Q: What does HSE06 give for ZnTi(BO3)2 in P21/c, monoclinic?
A: The calculated minimum direct band gap is 4.42 eV and the calculated E_g (with SOC) is 4.39 eV.

Q: What does HSE06 give for CZTS in P-42c, tetragonal?
A: The calculated minimum direct band gap is 1.29 eV, the calculated E_g (with SOC) is 1.28 eV and the calculated direct band gap with SOC is 1.28 eV.